{"compound": "Ga6 Ge5", "space_group": "R3̄c", "method": "r2SCAN", "V/N [Å³/atom]": 20.1}
{"compound": "Co1 Ga5 Lu1", "space_group": "P4/mmm", "method": "r2SCAN", "V/N [Å³/atom]": 16.4}
{"compound": "C2 Fe1 Gd2", "space_group": "C2/m", "method": "r2SCAN", "V/N [Å³/atom]": 16.2}
{"compound": "Cu2 Li2 O6 Po1", "space_group": "C2/m", "method": "r2SCAN", "V/N [Å³/atom]": 11.5}
{"compound": "Cu1 Pt4 Sc5", "space_group": "P4/mmm", "method": "r2SCAN", "V/N [Å³/atom]": 17.6}
{"compound": "Ga2 Pt2 Y1", "space_group": "I4/mmm", "method": "r2SCAN", "V/N [Å³/atom]": 18.6}
{"compound": "MnCoB2", "space_group": "P21/m", "method": "r2SCAN", "V/N [Å³/atom]": 8.0}
{"compound": "C8H20Cu3N2O14P4", "space_group": "P-1", "method": "r2SCAN+rVV10", "V/N [Å³/atom]": 9.2}
{"compound": "K1 O6 Te1 W1", "space_group": "P3̄1c", "method": "r2SCAN", "V/N [Å³/atom]": 16.0}
{"compound": "Na3AgSn2O6", "space_group": "C2/m", "method": "r2SCAN", "V/N [Å³/atom]": 12.4}
{"compound": "Cl4 Fr2 Se1", "space_group": "I4/mmm", "method": "r2SCAN+rVV10", "V/N [Å³/atom]": 38.3}
{"compound": "La1 Mn1 Ni1 Si2", "space_group": "I4̄m2", "method": "r2SCAN", "V/N [Å³/atom]": 17.3}